Computed values

r2SCAN gives VMo2Cr [Fm-3m] a ΔE_f of 0.0 eV atom⁻¹. r2SCAN predicts that tetragonal yttrium platinum oxide Y2PtO5 [P4_2/m, No. 84] has a ΔE_f of -2.6 eV atom⁻¹. r2SCAN+D4 gives trigonal GeSb4Se4 [P-3m1, No. 164] a density of 5.87 g cm⁻³, an energy above the convex hull of competing phases of 39 meV atom⁻¹ and a total DOS at the Fermi energy of 0.01 per eV per atom. r2SCAN+rVV10 predicts that tetragonal scandium indium selenide ScIn3Se6 [P-4m2, No. 115] has an average volume per atom of 27 Å³ per atom. r2SCAN predicts that monoclinic copper zirconium oxide Cu2Zr2O5 [P2_1/c, No. 14] has a density of 5.32 g cm⁻³, an energy above the convex hull of competing phases of 70 meV atom⁻¹ and a cohesive energy E_c of 6.30 eV atom⁻¹. SCAN gives CuNbN2 [R-3m] a magnetic moment of 0.0 Bohr magnetons per atom. r2SCAN predicts that tetragonal scandium manganese boride Sc2MnB2 [P4/mbm, No. 127] has a computed energy gap of 0.0 eV. r2SCAN predicts that orthorhombic gadolinium ruthenium oxide GdRuO4 [Pca2_1, No. 29] has a computed energy gap of 0.8 eV. r2SCAN+U gives monoclinic zirconium vanadium oxide ZrV2O5 [Cc, No. 9] an average volume per atom of 11 Å³ per atom. r2SCAN predicts that Mg3Cd2O5 [R-3m] has a ΔE_f of -2.2 eV atom⁻¹. r2SCAN gives monoclinic indium gallium tin oxide InGaSnO5 [P2/m, No. 10] a density of 6.20 g cm⁻³, an energy above the convex hull of competing phases of 15 meV atom⁻¹ and a cohesive energy E_c of 4.76 eV atom⁻¹. r2SCAN gives orthorhombic iron indium silicide FeIn2Si [Cmcm, No. 63] a computed energy gap of 0.0 eV.